Al4ThC4 (P-3m1, #164); HSE06; theoretical band gap: 0.35 eV
Al3Ba2Li3K2As6 (P-4m2, #115); HSE06; theoretical band gap: 1.23 eV
LiNbO3-type SnZnO3 (R3c, #161); G0W0 with spin-orbit coupling; theoretical band gap: 3.67 eV; vs experimental value: band gap = 3.4 eV
MnCo2Sb (Cmcm, #63); r²SCAN; theoretical band gap: 0.00 eV
SnCd24Mg5Se30 (P1, #1); HSEsol; theoretical band gap: 0.93 eV
Al2Li2GeTe6 (I-42d, #122); r2SCAN+rVV10; theoretical band gap: 0.87 eV
Sc2Pd2Se3 (R-3m, #166); HSE06; theoretical band gap: 1.04 eV
TiZrSr2N4 (P4/nmm, #129); HSEsol; theoretical band gap: 1.65 eV
double perovskite MgBa2TeO6; r²SCAN; theoretical band gap: 2.91 eV
Mg4Sc4La6CaBaGe8H6 (P4mm, #99); r²SCAN; theoretical band gap: 0.00 eV
BeMgGe2As4 (I-4, #82); HSE06; theoretical band gap: 1.27 eV
GeSi5 (C2, #5); HSE06; theoretical band gap: 2.03 eV
NdLaLiSbO6 (P-1, #2); HSE06 (remark: 4f levels left out); theoretical band gap: 5.99 eV
V6Ni4Ca5O24 (I4_122, #98); HSE06; theoretical band gap: 4.36 eV
Ga15La8SbO36 (Cm, #8); r2SCANh; theoretical band gap: 2.81 eV
Cd3I5 (C2/m); HSE06; theoretical band gap: 2.51 eV
Ca15PoS14 (Immm, #71); HSE06; theoretical band gap: 2.04 eV
KGe5P7 (P2/m, #10); an optimally tuned hybrid with spin-orbit coupling; theoretical band gap: 0.85 eV
Be27S26 (F-43m, #216); HSE06; theoretical band gap: 2.81 eV
NbIr8 (I4/mmm); r²SCAN; theoretical band gap: 0.00 eV
Bi3LaS6 (P2_1/m, #11); HSE06; theoretical band gap: 2.01 eV
TiCa2O4 (P2_1/c, #14); r²SCAN; theoretical band gap: 4.75 eV
NbTlO4 (P2/c, #13); HSE06; theoretical band gap: 3.62 eV
Ga2ScLu3Sr9O18 (P-3c1, #165); HSE06; theoretical band gap: 5.20 eV